Simulation summary

Compound	Symmetry	Theory	Result
ordered RhGa₀.₅Al₀.₅	P4/mmm, No. 123	DFT-r2SCAN	mean Bader charge (Rh) -1.35 e; mean Bader charge (Ga) 0.64 e; mean Bader charge (Al) 2.07 e
Y₃Rh₂Pd	P4/mmm, No. 123	DFT-r2SCAN	mean Bader charge (Y) 1.62 e; mean Bader charge (Rh) -1.68 e; mean Bader charge (Pd) -1.51 e
Sc₂PoS₂	Immm, No. 71	r²SCAN+rVV10	mean Bader charge (Sc) 1.80 e; mean Bader charge (Po) -1.02 e; mean Bader charge (S) -1.28 e
AuIn3Ga3Ge2	P-62m	DFT-r2SCAN	mean Bader charge (Au) -1.05 e; mean Bader charge (In) 0.45 e; mean Bader charge (Ga) 0.26 e; mean Bader charge (Ge) -0.55 e
Y2Pd5Ge3	Cmc21	DFT-r2SCAN	mean Bader charge (Y) 1.75 e; mean Bader charge (Pd) -0.64 e; mean Bader charge (Ge) -0.10 e
SrYb(OH)₂Br₂	P3m1, No. 156	DFT-r2SCAN	mean Bader charge (Sr) 1.61 e; mean Bader charge (Yb) 1.62 e; mean Bader charge (O) -1.37 e; mean Bader charge (H) 0.56 e; mean Bader charge (Br) -0.80 e
TaPt₅Zn₄	P4/mmm, No. 123	DFT-r2SCAN	mean Bader charge (Ta) 1.30 e; mean Bader charge (Pt) -0.78 e; mean Bader charge (Zn) 0.64 e
Ba8Rh2Au	C2/m	r²SCAN+rVV10	mean Bader charge (Ba) 0.65 e; mean Bader charge (Rh) -1.83 e; mean Bader charge (Au) -1.59 e
AgPt₂Se₄	P2/m, No. 10	DFT-r2SCAN	mean Bader charge (Ag) 0.33 e; mean Bader charge (Pt) 0.16 e; mean Bader charge (Se) -0.16 e
C₃H₅N₃S	P2₁/c, No. 14	r²SCAN+rVV10	mean Bader charge (C) 0.53 e; mean Bader charge (H) 0.24 e; mean Bader charge (N) -0.99 e; mean Bader charge (S) 0.20 e
Sc₄MgO	C2/c, No. 15	DFT-r2SCAN	mean Bader charge (Sc) 0.55 e; mean Bader charge (Mg) -0.63 e; mean Bader charge (O) -1.58 e
Y6Zn5Sn	Cmmm	DFT-r2SCAN	mean Bader charge (Y) 1.48 e; mean Bader charge (Zn) -1.40 e; mean Bader charge (Sn) -1.87 e
strontium metasilicate	Pm3̄m, No. 221	DFT-r2SCAN	mean Bader charge (Sr) 1.60 e; mean Bader charge (Si) 3.32 e; mean Bader charge (O) -1.64 e
NiRu₂Pt₂	I4/mmm, No. 139	DFT-r2SCAN	mean Bader charge (Ni) 0.42 e; mean Bader charge (Ru) 0.20 e; mean Bader charge (Pt) -0.41 e
eta-Mo₄Ni₂C	-	DFT-r2SCAN	mean Bader charge (Mo) 0.67 e; mean Bader charge (Ni) -0.54 e; mean Bader charge (C) -1.62 e
C₁₄H₂₆NiO₆	P1̄, No. 2	r²SCAN+rVV10	mean Bader charge (Ni) 1.38 e; mean Bader charge (H) 0.08 e; mean Bader charge (C) 0.28 e; mean Bader charge (O) -1.20 e
FrMgSb	P4/nmm, No. 129	r²SCAN+rVV10	mean Bader charge (Fr) 0.68 e; mean Bader charge (Mg) 1.54 e; mean Bader charge (Sb) -2.21 e
Mn4RhPd3	Pmmm	DFT-r2SCAN	mean Bader charge (Mn) 0.78 e; mean Bader charge (Rh) -0.82 e; mean Bader charge (Pd) -0.77 e
Ti₅Pt₄Ga	P4/mmm, No. 123	DFT-r2SCAN	mean Bader charge (Ti) 1.34 e; mean Bader charge (Pt) -1.42 e; mean Bader charge (Ga) -1.02 e
RbIn₂SnBr₅	Cmc2₁, No. 36	r²SCAN+rVV10	mean Bader charge (Rb) 0.85 e; mean Bader charge (In) 0.72 e; mean Bader charge (Sn) 1.18 e; mean Bader charge (Br) -0.69 e
Ag₂Mo₃O₉(SeO₃)	P2₁/c, No. 14	DFT-r2SCAN	mean Bader charge (Ag) 0.84 e; mean Bader charge (Mo) 2.76 e; mean Bader charge (Se) 2.11 e; mean Bader charge (O) -1.01 e
Sr₃ScZn₄	P4/mmm, No. 123	DFT-r2SCAN	mean Bader charge (Sr) 1.22 e; mean Bader charge (Sc) 1.41 e; mean Bader charge (Zn) -1.26 e
Pd₈AuBi₂	Imm2, No. 44	DFT-r2SCAN	mean Bader charge (Pd) -0.14 e; mean Bader charge (Au) -0.21 e; mean Bader charge (Bi) 0.66 e
Rb₂NaBr₃	C2/c, No. 15	r²SCAN+rVV10	mean Bader charge (Rb) 0.83 e; mean Bader charge (Na) 0.89 e; mean Bader charge (Br) -0.85 e
RhPtGe₄	C2/c, No. 15	DFT-r2SCAN	mean Bader charge (Rh) -0.60 e; mean Bader charge (Pt) -0.87 e; mean Bader charge (Ge) 0.37 e
MoSbOF₉	P2₁/c, No. 14	r²SCAN+rVV10	mean Bader charge (Mo) 3.02 e; mean Bader charge (Sb) 3.40 e; mean Bader charge (O) -0.62 e; mean Bader charge (F) -0.64 e
SrMg₆Ag₂	P4/mmm, No. 123	DFT-r2SCAN	mean Bader charge (Sr) 1.38 e; mean Bader charge (Mg) 0.49 e; mean Bader charge (Ag) -2.17 e
calcium orthostannate	Imma, No. 74	DFT-r2SCAN	mean Bader charge (Ca) 1.58 e; mean Bader charge (Sn) 2.49 e; mean Bader charge (O) -1.41 e
Zr₂Ta₃Ge₄	P2₁/c, No. 14	DFT-r2SCAN	mean Bader charge (Zr) 1.42 e; mean Bader charge (Ta) 0.80 e; mean Bader charge (Ge) -1.31 e
KAsSe₂	Cc, No. 9	r²SCAN+rVV10	mean Bader charge (K) 0.81 e; mean Bader charge (As) 0.48 e; mean Bader charge (Se) -0.65 e
Mn2Pd8Pt	C2/m	DFT-r2SCAN	mean Bader charge (Mn) 0.91 e; mean Bader charge (Pd) -0.20 e; mean Bader charge (Pt) -0.25 e
TaPd12In3	P4/mmm	DFT-r2SCAN	mean Bader charge (Ta) 1.65 e; mean Bader charge (Pd) -0.34 e; mean Bader charge (In) 0.83 e